Computed values

HSE06+D3(BJ) run on Hf2Zr2SnS10 (C2/m), sheet, 1 layer (remark: doubtful: it includes the strain energy of another functional's geometry) finished: E_f = -1.5 eV/atom
HSE run on YAg₂Al (Fm3̄m), (110)-oriented surface, 4.8 Å film finished: calculated VBM–CBM gap = 0.0 eV